RPBE//r2SCAN+rVV10 predicts that the removal of one surface atom as CCl4(g) on initially bare 4H-SiC(11-20), after adsorbing 14.9 HCl per nm² (1.07 nm² cell) (remark: not checked against measurements; a rebuilt layer, which a real surface needn't reach; an upper bound) has an E_rem, lowest value among the sites found, any ligands sourced from the surface of 5.58 eV.
HSE06//r2SCAN+rVV10 gives the removal of one surface atom as AlBr3(g) on hydroxylated α-Al2O3(1-102), with 4.1 terminal OH and 4.1 bridging OH per nm², after replacing 8.2 OH per nm² by Br (1.22 nm² cell) (remark: not checked against measurements; a rebuilt layer, which a real surface needn't reach; an upper bound; the starting surface has a lower form) an E_rem, lowest value among the sites found, any ligands sourced from the surface of 2.00 eV.
rev-vdW-DF2//r2SCAN+rVV10 predicts that the removal of one surface atom as CF(g) on diamond(100)-(2×1), with one H on each dimer atom, after replacing 11.9 H per nm² by F (1.01 nm² cell) (remark: not checked against measurements; an upper bound) has an E_rem, lowest value among the sites found, any ligands sourced from the surface of 8.66 eV.
rev-vdW-DF2//r2SCAN+rVV10 gives the removal of one surface atom as H2O(g) on HBr-adsorbed rutile TiO2(110) (surface density 3.5 HBr nm⁻², no preadsorbed species) (1.15 nm² cell) (remark: not checked against measurements; a rebuilt layer, which a real surface needn't reach; an upper bound; sensitive to the slab's thickness) an E_rem, lowest value among the sites found, any ligands sourced from the surface of 1.29 eV.
r2SCAN+rVV10 gives the removal of one surface atom as NbF5(g) on initially bare NbN(100), after replacing 2.6 N per nm² by 3 F each (0.78 nm² cell) (remark: not checked against measurements; an upper bound) an E_rem, lowest value among the sites found, any ligands sourced from the surface of 4.80 eV.
r2SCAN+rVV10 predicts that the removal of one surface atom as AlBr(g) on Br-covered Al(100) at a coverage of 12.6 Br atoms/nm², starting from the clean surface (1.27 nm² cell) (remark: not checked against measurements; a rebuilt layer, which a real surface needn't reach; an upper bound) has an E_rem, lowest value among the sites found, any ligands sourced from the surface of 1.85 eV.
HSE06//r2SCAN+rVV10 gives the removal of one surface atom as InF(g) on initially bare InP(110), after adsorbing 16.3 F per nm² (1.47 nm² cell) (remark: not checked against measurements; a rebuilt layer, which a real surface needn't reach; an upper bound) an E_rem, lowest value among the sites found, any ligands sourced from the surface of 3.66 eV.
RPBE//r2SCAN+rVV10 predicts that the removal of one surface atom as Au(g) on H-covered Au(100) at a coverage of 3.0 H atoms/nm², starting from the clean surface (1.34 nm² cell) (remark: not checked against measurements; an upper bound) has an E_rem, lowest value among the sites found, any ligands sourced from the surface of 2.93 eV.
RPBE//r2SCAN+rVV10 predicts that the removal of one surface atom as SiF4(g) on rearranged form of amorphous Si3N4 with F and NH, after replacing 1.7 N per nm² by 3 F each (1.16 nm² cell) (remark: not checked against measurements; a rebuilt layer, which a real surface needn't reach; an upper bound; one patch of a glass that a learned potential made) has an E_rem, lowest value among the sites found, any ligands sourced from the surface of 1.93 eV.
r2SCAN+rVV10 predicts that the removal of one surface atom as Ag(g) on F-covered Ag(100) at a coverage of 0.8 F atoms/nm², starting from the clean surface (1.33 nm² cell) (remark: not checked against measurements; an upper bound) has an E_rem, lowest value among the sites found, any ligands sourced from the surface of 3.61 eV.
r2SCAN+rVV10 gives the removal of one surface atom as Ir(g) on S-covered Ir(100) at a coverage of 10.2 S atoms/nm², starting from the clean surface (1.18 nm² cell) (remark: not checked against measurements; an upper bound) an E_rem, lowest value among the sites found, any ligands sourced from the surface of 8.49 eV.
RPBE//r2SCAN+rVV10 predicts that the removal of one surface atom as GeBr(g) on Br-exchanged Ge(100)-(2×1):H (one H per dimer atom) with 0.8 H per nm² converted to Br (1.28 nm² cell) (remark: not checked against measurements; an upper bound) has an E_rem, lowest value among the sites found, any ligands sourced from the surface of 3.81 eV.
HSE06//r2SCAN+rVV10 predicts that the removal of one surface atom as SiBr3(g) on Si(111)(2×2) + 11.7 Br/nm², adsorbed on the bare adatom–rest-atom surface (1.53 nm² cell) (remark: not checked against measurements; a rebuilt layer, which a real surface needn't reach; an upper bound; this coverage is unstable against its neighbours, or a lower structure was missed) has an E_rem, lowest value among the sites found, any ligands sourced from the surface of 0.57 eV.